Calculated properties

Within DFT-r2SCAN, Ag₂LiRbSe₂ [C2/m] is found to have a mh* (harmonic average over directions) of 0.680 mₑ.
Within r2SCAN+D3(BJ), Hf₂S₇Se₃Zr₃ [P3m1] is found to have a mh* (harmonic average over directions) of 0.278 mₑ.
Cd₄Mg₃Se₇ [R3m] (constrained to the Mg₃Zn₄Se₇ lattice) was studied in DFT-PBEsol, where its mh* (harmonic average over directions) equals 0.326 mₑ.
Within DFT-PBEsol, C₂H₈Cl₂N₄Te₂Zn [P1̄] (remark: doubtful) is found to have a mh* (harmonic average over directions) of 2.705 mₑ.
C28H22O2S4 [P21/c] (at 1 GPa) was studied in r2SCAN+D3(BJ), where its mh* (harmonic average over directions) equals 1.330 mₑ.
CdMgS₃Zn [P6₃mc] was studied in DFT-r2SCAN, where its mh* (harmonic average over directions) equals 0.682 mₑ.
PbS₂Zn [I4̄2d] was studied in DFT-PBEsol, where its mh* (harmonic average over directions) equals 1.016 mₑ.
wolframite-type GaO₄Ta [P2/c] was studied in DFT-r2SCAN (remark: doubtful), where its mh* (harmonic average over directions) equals 2.117 mₑ.
Within LAK, MgO₃Sn₂ [Pmn2₁] (biaxially strained by +1% in the (001) plane) is found to have a mh* (harmonic average over directions) of 0.596 mₑ and a 50th-percentile optical transition energy of 4.442 eV.
BeCd3SeTe3 [Amm2] was studied in WC, where its mh* (harmonic average over directions) equals 0.192 mₑ.
CsF₆LiZr [P312] (biaxially strained by +3% in the (0001) plane) was studied in vdW-DF-cx (remark: doubtful), where its mh* (harmonic average over directions) equals 3.056 mₑ.
Na3VSe4 [Immm] was studied in DFT-r2SCAN (remark: doubtful), where its mh* (harmonic average over directions) equals 3.982 mₑ.
Within LMBJ, CdSe₂Zn [Pmc2₁] is found to have a mh* (harmonic average over directions) of 0.511 mₑ.
GaO₆Y₃ [Cmc2₁] (+2.4% axial strain along [100] at fixed cross-section) was studied in DFT-HSE06 (remark: doubtful), where its mh* (harmonic average over directions) equals 1.810 mₑ.
Within DFT-PBEsol, K₄SeTe₃ [Pm] is found to have a mh* (harmonic average over directions) of 0.531 mₑ, a G_Hill of 10.24 GPa, an E_VRH of 25.68 GPa, a 50th-percentile optical transition energy of 2.959 eV and a Poisson's ratio (Voigt–Reuss–Hill average) of 0.254.
Within BLYP, SrTaAsO6 [P312] is found to have a mh* (harmonic average over directions) of 6.668 mₑ.